First-principles data

## L12 Co3Ti, Re(Co) center, Re doping level: 8.33%
DFT (PBEsol) results
near-Fermi-level density of states (DOS, window half-width ≈ 0.4 eV): 1.195 states/eV per atom
total magnetic moment per cell: 0.012 μB
maximum spin magnetic moment on a single atom: 0.005 μB

## AlAg5, slab cut parallel to the (10-10) plane, ~9 Å slab cut parallel to the {11-20} planes of the hexagonal parent structure
vdW-DF3-opt1 results
calculated electronic band gap: 0.00 eV

## GaIn2Ag3Se6 (C2), In(Ag)⁰ center (site 1 of 4), calculated in a cell of 24 atoms
M05-2X results
calculated maximum gap around the Fermi energy: 2.750 eV
calculated electronic gap between occupied and empty levels: 2.750 eV

## Yb2OS2 (P21/c), (0 1 0) surface plane, film thickness 6.7 Å
GAM results
remark: 4f levels left out
calculated min. direct gap: 2.397 eV

## CsCOF3 (P21/c), N substituting for O, 1 in 4
DFT (PBEsol) results
total magnetic moment per cell: 1 μB
maximum spin magnetic moment on a single atom: 0.423 μB

## Hf3Ba3As5P (Cm)
PET-OMat-S (machine-learned potential) results
aggregate shear-wave velocity VS: 2.342 km s⁻¹
Debye temperature ΘD from the average sound velocity: 259.5 K

## Cu8Se (I4/mmm), (1 0 0) surface plane, film thickness 3.9 Å
optPBE-vdW results
remark: doubtful: the cells may differ in a second way, such as a distortion that only some of them made, so their differences needn't come from the stated change
vacuum work function: 4.32 eV

## GaZnNb (P4/nmm)
WC results
remark: doubtful: it includes the strain energy of another functional's geometry
enthalpy of formation: -0.22 eV atom⁻¹

## AlGaInN2P (C2)
mBEEF results
remark: doubtful: it includes the strain energy of another functional's geometry
Ga2AlN2P–In2AlN2P mixing energy (Imm2 endmembers as reference): 5.001 meV per atom

## Al3PAs2 (Pm), V(As)⁰ center (site 3 of 4), 48 atoms per supercell, pure elements as reference
DFT (PBEsol) results
formation enthalpy: 3.90 eV

## Pt5Cu4 (I4/mmm), (100) surface, 4.0 Å film
r2SCAN meta-GGA results
near-Fermi-level density of states (DOS, window half-width ≈ 0.2 eV): 1.440 states/eV per atom

## Ag2TeSO6 (Cm)
r2SCAN+D4 results
remark: doubtful: it includes the strain energy of another functional's geometry
AgSO3–AgTeO3 mixing energy (C2/m endmembers as reference): 11.99 meV per atom

## Y2LuScO6 (P-6m2)
r2SCAN+D3(BJ)-ATM results
electron effective mass m*: 0.93 m0

## ZrHf4Se5Te5 (P3m1), V(Se)⁰ center (site 3 of 5), 45 atoms per supercell, pure elements as reference
SCAN+rVV10 results
remark: doubtful: it includes the strain energy of another functional's geometry
formation enthalpy: 3.55 eV

## InIrO4 (P2/c), (0 0 1) surface plane, film thickness 10.6 Å
optB86b-vdW results
vacuum work function: 5.95 eV

## Sc3Ru2Co (C2/m), Fe substituting for Ru, 1 in 8
DFT (PBEsol) results
near-Fermi-level density of states (DOS, window half-width ≈ 0.4 eV): 0.845 states/eV per atom
DOS spin polarization near EF: -19.37 %
total magnetic moment per cell: 1.85 μB
maximum spin magnetic moment on a single atom: 1.661 μB

## Al2Ga4P3As3 (Pm), Al(As)⁰ center (site 1 of 3), calculated in a cell of 24 atoms
SOGGA11 results
remark: doubtful
total magnetic moment per cell: 0.153 μB
maximum spin magnetic moment on a single atom: 0.014 μB

## CsK4CuO2Se (P4/mmm), F substituting for O, 1 in 8
r2SCAN+D3(BJ) results
total magnetic moment per cell: 1 μB
maximum spin magnetic moment on a single atom: 0.099 μB

## Ni2PdPt2Fe5 (P4/mmm), Co(Pt) center, Co doping level: 25%
DFT (PBEsol) results
near-Fermi-level density of states (DOS, window half-width ≈ 0.4 eV): 0.878 states/eV per atom
DOS spin polarization near EF: -41.27 %
total magnetic moment per cell: 32.97 μB
maximum spin magnetic moment on a single atom: 2.773 μB

## In5Cl3I2 (C2/m)
PET-OMat-S (machine-learned potential) results
remark: without LO-TO splitting
top zone-centre optical mode: 115 cm⁻¹

## Al2Ir6B (Fm-3m), (1 1 1) surface plane, film thickness 13.6 Å
HSE06 hybrid DFT results
near-Fermi-level density of states (DOS, window half-width ≈ 0.2 eV): 0.365 states/eV per atom

## Ni3Mg (P-4m2), Pd(Ni) center (12-fold site), Pd doping level: 11.1%
DFT (PBEsol) results
near-Fermi-level density of states (DOS, window half-width ≈ 0.4 eV): 1.145 states/eV per atom

## Heusler AlCu2Hf, Ag(Cu) center, 1 out of 16
r2SCAN+SOC results
near-Fermi-level density of states (DOS, window half-width ≈ 0.4 eV): 0.284 states/eV per atom

## MoTaHf2Si2 (Pmn21)
DFT-LDA results
remark: doubtful: it includes the strain energy of another functional's geometry
enthalpy of formation: -0.76 eV atom⁻¹

## Hf6InSb (Pm-3), Bi substituting for Sb, 1 in 4
WC results
near-Fermi-level density of states (DOS, window half-width ≈ 0.4 eV): 1.095 states/eV per atom

## W2Nb2S7Se (P1), Se(S)⁰ center (site 5 of 7), calculated in a cell of 24 atoms
rVV10 results
near-Fermi-level density of states (DOS, window half-width ≈ 0.4 eV): 0.515 states/eV per atom

## antimony telluride (Sb2Te3), S(Te) center (3-fold site) in a sheet, 1 out of 36
HSE06 hybrid DFT results
calculated maximum gap around the Fermi energy: 1.058 eV
calculated electronic gap between occupied and empty levels: 1.058 eV

## Hf2Se3Te (C2/m), V(Se)⁰ center (site 1 of 3), 24 atoms per supercell, pure elements as reference
OFR2 results
remark: doubtful: it includes the strain energy of another functional's geometry
formation enthalpy: 4.01 eV

## PdPtZrSc (F-43m), (1 1 0) surface plane, film thickness 9.3 Å
MS1 results
remark: doubtful: it includes the strain energy of another functional's geometry
surface energy σ: 1.33 J/m2

## PtSeTe (P21/m), (0 1 0) surface plane, film thickness 7.8 Å
HSE06 hybrid DFT results
near-Fermi-level density of states (DOS, window half-width ≈ 0.2 eV): 0.406 states/eV per atom

## Ni3RuTi4Si4 (Pm), Si(Ti)⁰ center (site 2 of 4), calculated in a cell of 24 atoms
r2SCAN+SOC results
near-Fermi-level density of states (DOS, window half-width ≈ 0.4 eV): 0.579 states/eV per atom

## Cd5S3SeTe (Imm2)
DFT (PBEsol) results
remark: without LO-TO splitting
top zone-centre optical mode: 269 cm⁻¹